Calculated properties

Formula & Symmetry & System & Functional & Remark & Result \\
\hline
Ga2SiTe & P3m1 & +1% biaxial strain in the (0001) plane & LDA & - & strain energy 2.254 meV per atom; mean in-plane stress σ∥ (positive = tensile) 1.402 GPa \\
SrZrCo4Ge4 & #12 & +1.5% biaxial strain parallel to (010) & SevenNet-l3i5 (machine-learned potential) & - & atomic volume 16.1 Å³ per atom \\
MgGaAlO4 & #74 & uniaxial ε_[100] = -2.4%, ε⊥ = 0 & PBEsol & - & theoretical minimum direct energy gap 4.106 eV \\
RbW2O6 & #225 & +3% biaxial strain parallel to (001) & PBEsol & - & D_calc 7.413 g/cm³; mean nearest-neighbour distance 2.052 Å; shortest O–neighbor distance in the first coordination shell 1.925 Å; longest O–neighbour distance in the first coordination sphere 1.999 Å; (001) out-of-plane strain -0.800 % \\
La2LuAlO6 & #146 & - & PBE+rVV10L & - & theoretical band gap Eg 3.96 eV \\
SnSi2O6 & #21 & under biaxial strain of +4.5% in the (001) plane, other dimensions fixed & r2SCAN & - & theoretical band gap Eg 3.53 eV \\
MoReS4 & - & sheet & MS2 & - & work function 4.54 eV \\
CdZnSeTe & #156 & - & GW (G0W0 from PBE) & - & theoretical minimum direct energy gap 1.311 eV \\
PbGe & F-43m & - & PBE & - & compression modulus 36 GPa \\
Ni3Pb2S2 & R-3m & -2% biaxial strain in the (0001) plane & B3LYP & - & theoretical band gap Eg 0.00 eV \\
Ba2LiAlO4 & #123 & - & PBEsol & doubtful & directionally averaged hole effective mass (harmonic mean) 1.894 mₑ \\
Hf2ZrTiO8 & #6 & - & PBEsol & - & theoretical minimum direct energy gap 3.033 eV \\
Ga5Al3As2Sb6 & #6 & +0.8% uniaxial deformation along [010] & PET-OMat-S+D3(BJ) (machine-learned potential) & - & strain energy 0.428 meV per atom; tension-positive uniaxial stress 0.613 GPa \\
La4CuAlO8 & C2/m & -1.2% biaxial strain in the (010) plane & PBEsol & - & strain energy 2.881 meV per atom; mean in-plane stress σ∥ (positive = tensile) -2.720 GPa \\
Ca4GeBr4 & #215 & - & PET-OMat-S (machine-learned potential) & - & compression modulus 26 GPa \\
CoFePt3Ni3 & #115 & - & PET-OMat-S (machine-learned potential) & without LO-TO splitting & highest Γ-point phonon frequency 242 cm-1 \\
alpha-LiFePO4 & - & +0.5% uniaxial deformation along [100] & PBEsol & not the ground state; doubtful: the gap is so narrow that the bands may be crossed or inverted & theoretical band gap Eg 0.13 eV \\
D03 Fe3Al & - & - & SevenNet-0 (machine-learned potential) & without LO-TO splitting & highest Γ-point phonon frequency 335 cm-1 \\
ordered InSe0.5S0.5 & #187 & - & PBE+D3(BJ) & - & D_calc 5.106 g/cm³; mean nearest-neighbour distance 2.598 Å; lattice parameter a 3.957 Å; length of lattice vector c 16.34 Å; mean distance between the indium site and the 4 closest atoms 2.647 Å \\
EuAg3 & #225 & - & PBEsol & - & enthalpy of formation -0.14 eV/atom \\
W2O3S3 & #35 & at a pressure of 4 GPa & PBE & doubtful & electronic DOS in a window of about ±0.2 eV centered on the Fermi energy 0.125 states/eV per atom \\
ordered Mg0.4Zn0.6O & #8 & - & PBE & doubtful: it includes the strain energy of another functional's geometry & enthalpy of formation -1.87 eV/atom \\
CoO2 & - & sheet, +3.2% uniaxial strain in its plane, at right angles to a shortest lattice vector, other dimensions held & PET-OMat-S (machine-learned potential) & - & strain energy 9.493 meV per atom; uniaxial membrane stress (negative in compression) 4.008 N/m \\
CaPbHf2O6 & #99 & - & MACE-MPA-0 (machine-learned potential) & - & total energy with respect to the P4/mmm structure -31.01 meV per atom \\